{"formula": "Al14 O33 Sr12", "sg": "P1", "xc": "r2SCAN", "heat of formation [eV atom⁻¹]": -3.27}
{"formula": "Ag₂IF·H₂O", "sg": "P2₁", "xc": "r2SCAN+D4", "heat of formation [eV atom⁻¹]": -0.90}
{"formula": "NbO2F", "sg": "Cc", "xc": "r2SCAN", "heat of formation [eV atom⁻¹]": -3.07}
{"formula": "Rh1 Sc6 Te2", "sg": "P-62m", "xc": "r2SCAN+rVV10", "heat of formation [eV atom⁻¹]": -0.88}